Computed values

c-Si, substitutional Ge neighboring substitutional N, charge -1, C3v symmetry
functional: HSE06 at r²SCAN's lattice
N–Si separation averaged over 3 neighbours of the defect's nitrogen atom (64-site supercell, single-k-point sampling): 1.831 angstrom